Calculated properties

NbMo, (110) slab, thickness ≈ 9 Å, W substituted for the outermost Nb / DFT (PBEsol) (remark: doubtful) / density of states within about 0.2 eV of the Fermi level 0.669 states/eV per atom
Nb$_2$FePd (No. 123), (110) surface, 7.9 Å thick layer / HISS (remark: doubtful: it includes the strain energy of another functional's geometry) / surface energy 2.34 J/m²
RuCo$_2$Cu (No. 123), neutral cobalt antisite on the ruthenium site (Co$_\text{Ru}$), 32-atom supercell / BEEF-vdW / density of states within about 0.4 eV of the Fermi level 1.113 states/eV per atom / spin polarisation near the Fermi level -40.42 % / net spin moment of the cell 38.77 μB / largest spin moment on one atom 1.785 μB
In$_4$Se$_3$S (No. 10) / HSE06+D3 / computed smallest direct gap 1.411 eV / hole mass (harmonic mean over directions) 0.329 m_e
CoOsF$_6$ (No. 148), (11$\bar{2}$0) surface, 10.4 Å thick layer / DFT (r2SCAN) (remark: doubtful: the reference from which the result counts may be unsound) / surface energy 0.80 J/m²
Zr$_4$AlAs (No. 124), neutral zirconium vacancy (V$_\text{Zr}$), 24-atom supercell / DFT (PBEsol) / density of states within about 0.4 eV of the Fermi level 0.851 states/eV per atom
Cd$_5$SSe$_4$ (No. 119), (100) surface, 8.5 Å thick layer / hybrid DFT (HSE06) / computed smallest direct gap 2.255 eV
MgAg$_2$GeSe$_4$ (No. 82), (100) surface, 11.9 Å thick layer / HISS / electron affinity 4.86 eV
Ta$_4$Mn (No. 87), (110) surface, 15.3 Å thick layer / hybrid DFT (HSE06) (remark: doubtful: it includes the strain energy of another functional's geometry) / surface energy 2.93 J/m²
NiAs-type PtSn, substitutional iridium impurity at the platinum site (Ir$_\text{Pt}$), 1 out of 16 / AM05 (remark: doubtful: it includes the strain energy of another functional's geometry) / substitution energy 0.63 eV
delafossite PdCoO2 (R-3m), Ti substituting for Co, 1 in 7 / DFT (PBEsol) (remark: doubtful) / density of states within about 0.4 eV of the Fermi level 0.381 states/eV per atom
Sc$_2$Mn$_3$Zn$_2$Cd$_2$ (No. 42) / DFT (r2SCAN) / volume 15.6 Å³ per atom